Calculated properties

Cu2C2N2SeS (Pm) by PET-OMat-S (machine-learned potential) → excess enthalpy over a mechanical mixture of R3m CuCNS and R3m CuCNSe 2.141 meV atom⁻¹